Computed values

Q: What does HSE06 + transition-state theory with r2SCAN prefactors give for H at an interstitial site in amorphous In-Ga-Zn oxide (In:Ga:Zn = 2:3:1 at. ratio) (model 6 (174 atoms/cell)) (remark: a learned potential made the glass; the activation energy is too high, to judge by measurements)?
A: The log10 D (cm²/s) at 100 °C, q = +1 is -20.1, the log10 D (cm²/s) at 200 °C, q = +1 is -16.4, the log10 D (cm²/s) at 300 °C, q = +1 is -14.0 and the log10 D (cm²/s) at 400 °C, q = +1 is -12.2.

Q: What does DD-PBE0 + transition-state theory with r2SCAN prefactors give for H at an interstitial site in amorphous In-Ga-Zn oxide (In:Ga:Zn = 1:3:6 at. ratio) (model 4 (154 atoms/cell)) (remark: a learned potential made the glass; the activation energy is too high, to judge by measurements)?
A: The log10 D (cm²/s) at 100 °C, q = +1 is -15.4, the log10 D (cm²/s) at 200 °C, q = +1 is -12.4, the log10 D (cm²/s) at 300 °C, q = +1 is -10.5 and the log10 D (cm²/s) at 400 °C, q = +1 is -9.2.

Q: What does HISS + transition-state theory with r2SCAN prefactors give for interstitial H in amorphous In-Ga-Zn oxide (In:Ga:Zn = 2:1:1) (171-atom sample no. 8) (remark: a learned potential made the glass; the activation energy is too high, to judge by measurements)?
A: The log10 D (cm²/s) at 100 °C, q = +1 is -24.0, the log10 D (cm²/s) at 200 °C, q = +1 is -19.3, the log10 D (cm²/s) at 300 °C, q = +1 is -16.4 and the log10 D (cm²/s) at 400 °C, q = +1 is -14.3.

Task: estimate the HSE06 (relaxed in HSE06) + transition-state theory with r2SCAN prefactors result for a-Ga₂O₃ containing one V_O (model 7 (180 atoms/cell)) (remark: a learned potential made the glass; not checked against measurements; corrected for the glass's own relaxation).
Answer: log10 D (cm²/s) at 100 °C, q = +2 -21.9, log10 D (cm²/s) at 200 °C, q = +2 -17.4, log10 D (cm²/s) at 300 °C, q = +2 -14.6 and log10 D (cm²/s) at 400 °C, q = +2 -12.6

Q: What does HISS + transition-state theory with r2SCAN prefactors give for V_O in a-In-Ga-Zn-O (In:Ga:Zn = 3:2:1) (model 1 (174 atoms/cell)) (remark: a learned potential made the glass; not checked against measurements; the highest saddle's energy is only estimated)?
A: The log10 defect diffusivity (cm²/s), 100 °C, EF at conduction band minimum, trapping at q = 0 is -26.4, the log10 defect diffusivity (cm²/s), 200 °C, EF at conduction band minimum, trapping at q = 0 is -20.8, the log10 defect diffusivity (cm²/s), 300 °C, EF at conduction band minimum, trapping at q = 0 is -17.2 and the log10 defect diffusivity (cm²/s), 400 °C, EF at conduction band minimum, trapping at q = 0 is -14.6.

Task: estimate the HISS + transition-state theory with r2SCAN prefactors result for oxygen vacancy (V_O) in amorphous InGaZnO₄ quenched at 3 K/ps (model 3 (168 atoms/cell)) (remark: a learned potential made the glass; not checked against measurements).
Answer: log10 D (cm²/s) at 100 °C, q = +2 -21.8, log10 D (cm²/s) at 200 °C, q = +2 -17.3, log10 D (cm²/s) at 300 °C, q = +2 -14.4 and log10 D (cm²/s) at 400 °C, q = +2 -12.4

Task: estimate the HISS + transition-state theory with r2SCAN prefactors result for H_i in a-In-Ga-O (In:Ga = 1:2) (model 3 (180 atoms/cell)) (remark: a learned potential made the glass; the activation energy is too high, to judge by measurements).
Answer: log10 D (cm²/s) at 100 °C, q = +1 -17.9, log10 D (cm²/s) at 200 °C, q = +1 -14.3, log10 D (cm²/s) at 300 °C, q = +1 -11.9 and log10 D (cm²/s) at 400 °C, q = +1 -10.3

Q: What does HSE06 (relaxed in HSE06) + transition-state theory with r2SCAN prefactors give for H at an interstitial site in amorphous In-Ga-Zn oxide (In:Ga:Zn = 1:1:2 at. ratio) (model 2 (162 atoms/cell)) (remark: a learned potential made the glass; the activation energy is too high, to judge by measurements)?
A: The log10 defect diffusivity (cm²/s), 100 °C, EF at conduction band minimum, trapping at q = -1 is -16.6, the log10 defect diffusivity (cm²/s), 200 °C, EF at conduction band minimum, trapping at q = -1 is -13.6, the log10 defect diffusivity (cm²/s), 300 °C, EF at conduction band minimum, trapping at q = -1 is -11.8 and the log10 defect diffusivity (cm²/s), 400 °C, EF at conduction band minimum, trapping at q = -1 is -10.4.

Task: estimate the HISS + transition-state theory with r2SCAN prefactors result for V_O in amorphous In-Ga-O (In:Ga = 1:5 at. ratio) (model 2 (180 atoms/cell)) (remark: a learned potential made the glass; not checked against measurements).
Answer: log10 defect diffusivity (cm²/s), 100 °C, EF at conduction band minimum, trapping at q = 0 -31.0, log10 defect diffusivity (cm²/s), 200 °C, EF at conduction band minimum, trapping at q = 0 -24.9, log10 defect diffusivity (cm²/s), 300 °C, EF at conduction band minimum, trapping at q = 0 -20.9 and log10 defect diffusivity (cm²/s), 400 °C, EF at conduction band minimum, trapping at q = 0 -18.1

Task: estimate the DD-PBE0 + transition-state theory with r2SCAN prefactors result for V_O in a-In-Ga-Zn-O (In:Ga:Zn = 1:4:1) (sample average) (remark: a learned potential made the glass; not checked against measurements).
Answer: log10 defect diffusivity (cm²/s), 100 °C, EF at conduction band minimum, trapping at q = 0 -37.5, log10 defect diffusivity (cm²/s), 200 °C, EF at conduction band minimum, trapping at q = 0 -29.8, log10 defect diffusivity (cm²/s), 300 °C, EF at conduction band minimum, trapping at q = 0 -24.7 and log10 defect diffusivity (cm²/s), 400 °C, EF at conduction band minimum, trapping at q = 0 -21.2

Q: What does HSE06 (relaxed in HSE06) + transition-state theory with r2SCAN prefactors give for H at an interstitial site in amorphous In-Ga-Zn oxide (In:Ga:Zn = 10:1:1 at. ratio) (model 6 (177 atoms/cell)) (remark: a learned potential made the glass; the activation energy is too high, to judge by measurements)?
A: The log10 D (cm²/s) at 100 °C, q = +1 is -17.6, the log10 D (cm²/s) at 200 °C, q = +1 is -14.0, the log10 D (cm²/s) at 300 °C, q = +1 is -11.8 and the log10 D (cm²/s) at 400 °C, q = +1 is -10.2.

Task: estimate the DD-PBE0 + transition-state theory with r2SCAN prefactors result for V_O in amorphous Ga-Zn-O (Ga:Zn = 5:1 at. ratio) (model 1 (174 atoms/cell)) (remark: a learned potential made the glass; not checked against measurements; corrected for the glass's own relaxation; a lower path may be missing).
Answer: log10 D (cm²/s) at 100 °C, q = +2 -28.5, log10 D (cm²/s) at 200 °C, q = +2 -22.9, log10 D (cm²/s) at 300 °C, q = +2 -19.2 and log10 D (cm²/s) at 400 °C, q = +2 -16.6

Task: estimate the HISS + transition-state theory with r2SCAN prefactors result for an O vacancy in amorphous Ga-Zn oxide (Ga:Zn = 1:2) (156-atom sample no. 5) (remark: a learned potential made the glass; not checked against measurements).
Answer: log10 D (cm²/s) at 100 °C, q = +2 -23.0, log10 D (cm²/s) at 200 °C, q = +2 -18.0, log10 D (cm²/s) at 300 °C, q = +2 -14.8 and log10 D (cm²/s) at 400 °C, q = +2 -12.5

Task: estimate the HISS + transition-state theory with r2SCAN prefactors result for H at an interstitial site in amorphous In-Ga-Zn oxide (In:Ga:Zn = 5:1:3 at. ratio) (sample average) (remark: a learned potential made the glass; the activation energy is too high, to judge by measurements).
Answer: log10 D (cm²/s) at 100 °C, q = +1 -21.2, log10 D (cm²/s) at 200 °C, q = +1 -16.8, log10 D (cm²/s) at 300 °C, q = +1 -14.0 and log10 D (cm²/s) at 400 °C, q = +1 -12.1

Q: What does HISS + transition-state theory with r2SCAN prefactors give for H at an interstitial site in amorphous In-Ga-Zn oxide (In:Ga:Zn = 3:1:2 at. ratio) (model 4 (168 atoms/cell)) (remark: a learned potential made the glass; the activation energy is too high, to judge by measurements)?
A: The log10 D (cm²/s) at 100 °C, q = +1 is -17.7, the log10 D (cm²/s) at 200 °C, q = +1 is -14.2, the log10 D (cm²/s) at 300 °C, q = +1 is -11.8 and the log10 D (cm²/s) at 400 °C, q = +1 is -10.2.

Q: What does HSE06 (relaxed in HSE06) + transition-state theory with r2SCAN prefactors give for H_i in a-Ga-Zn-O (Ga:Zn = 2:1) (model 8 (168 atoms/cell)) (remark: a learned potential made the glass; the activation energy is too high, to judge by measurements)?
A: The log10 defect diffusivity (cm²/s), 100 °C, EF at conduction band minimum, trapping at q = -1 is -18.1, the log10 defect diffusivity (cm²/s), 200 °C, EF at conduction band minimum, trapping at q = -1 is -14.7, the log10 defect diffusivity (cm²/s), 300 °C, EF at conduction band minimum, trapping at q = -1 is -12.5 and the log10 defect diffusivity (cm²/s), 400 °C, EF at conduction band minimum, trapping at q = -1 is -10.9.